Formula; Symmetry; System; Theory; Volume [Å³/atom]
ordered GaP0.5Sb0.5; R3m; -; MACE-MPA-0 (machine-learned potential); 25.1
GeBi2Se4; R-3m; at 0.5 GPa; DFT (LDA); 25.2
ordered ZnIn0.5Ga1.5O4; R-3m; -; DFT (LDA); 10.7
Sc4Al3GaO12; P-1; -; TM; 9.6